Compound	Symmetry	System	Method	Remark	Result
CrTa4NbGe6	P2/m	-	PET-OMat-S (machine-learned potential)	-	volume per atom 18 Å³/atom
Ag13In3	Amm2	+2% uniaxial strain along [100], other dimensions held	BEEF-vdW	-	DOS near EF (about ±0.4 eV) 0.315 states/eV per atom; elastic strain energy 1.989 meV atom⁻¹; tension-positive uniaxial stress 1.523 GPa
As2SSe2	R-3m	at 4 GPa	HSE06+D3(BJ)	-	volume per atom 19 Å³/atom
ordered AlP0.8Sb0.2	R3m	+0.75% [0001] uniaxial strain	HSE03	-	calculated band gap Eg 0.4 eV
Ir3Au	I4/mmm	-	rMS-RPBEl	doubtful	mean Fermi speed 3.991 10⁵ m/s
CrMn2AuN	P4/mmm	-	GGA-PBEsol	-	total magnetic moment per atom 1.5 μB/atom
Ag2GeS3	Cc	-	WC	-	direction-averaged hole mass mh (harmonic mean) 0.245 m_0
SnSi2	P6422	-	HSE	doubtful	DOS near EF (about ±0.2 eV) 0.409 states/eV per atom
Co4RuNi	P-6m2	-	MS-B86bl	-	ΔEf 0.1 eV atom⁻¹
HfMo3Se2Te6	P3m1	-	N12	-	DOS near EF (about ±0.4 eV) 0.283 states/eV per atom
Ta2Nb2TiN5	P-6m2	-	LAK	-	DOS near EF (about ±0.2 eV) 0.295 states/eV per atom
HfMoZr2Si4	Pmmm	-	rMS-RPBEl	-	DOS near EF (about ±0.2 eV) 0.499 states/eV per atom